First-principles data

Q: What does DFT-r2SCAN give for a Ga-on-N antisite in wurtzite GaN (P63mc, no. 186) (in its lowest form at each charge) (remark: not checked against measurements)?
A: The lowest principal value of the elastic dipole (positive if it expands the crystal) (charge +1, Fermi level at the valence band top) is 20.8 eV, the middle principal value of the elastic dipole (positive if it expands the crystal) (charge +1, Fermi level at the valence band top) is 22.6 eV and the highest principal value of the elastic dipole (positive if it expands the crystal) (charge +1, Fermi level at the valence band top) is 22.6 eV.

Task: estimate the r²SCAN+rVV10//rev-vdW-DF2 result for surface dissociation of OH* to H* + O* on Ru(10-15) precovered by oxygen (8.9 atoms nm⁻²) (1.35 nm² cell) (remark: the same calculation in rev-vdW-DF2 missed its lab check on clean surfaces' barriers; the layer rearranges into a higher form than its reference, and a lower one may exist; the barrier may be too high, as the path starts above the reactants' lowest state; the search may have missed a lower arrangement of the layer).
Answer: activation barrier from the adsorbed reactant 1.48 eV and reverse activation barrier from the separately adsorbed products 0.80 eV